* a-SiO$_2$ with 4.1 OH/nm², etch step (*O)3Si(OH) + HF(g) + HF(g) → (*O)3SiF + HF(g) + H2O(g) (HF replacing OH, with a second HF as the proton's relay), initial d(Si–O) = 1.60, 1.63, 1.64, 1.64 Å at one Si site, 1.45 nm² supercell: rev-vdW-DF2//r²SCAN+rVV10 (remark: r2SCAN+rVV10 missed its lab check on barriers; one patch of a glass that a learned potential made; one site of one small amorphous model; the surface is metastable, as it has a lower form) E(TS) − E(adsorbed state) 0.70 eV, transition-state energy relative to the separated reactants -0.50 eV, E$_a$,rev (from the adsorbed products) 1.05 eV, E$_a$,overall (largest rise from any state to a later one, incl. desorption) 1.31 eV